First-principles data

According to r2SCAN + harmonic transition-state theory, Ge dangling-bond defect of the Ge_2O≡Ge type near the interface of HfO$_{2}$ on Ge(001) (0.4 Å into the Ge from interface 2, the lower (001) face of Ge against HfO2, total charge -1, reaction: Ge-H + H in a bond of the channel → bare Ge + H2) (remark: one path at one site in one model; the bonds that change differ from those named; may include a change elsewhere in the stack; an end point may not be fully relaxed; the path dips below its start; the reactants have a lower arrangement; only H's modes are counted; no tunnelling; not checked against measurements) has a forward-rate isotope ratio, H over D, at T = 125 °C of 2.8 and a forward-rate isotope ratio, H over D, at T = 400 °C of 2.0.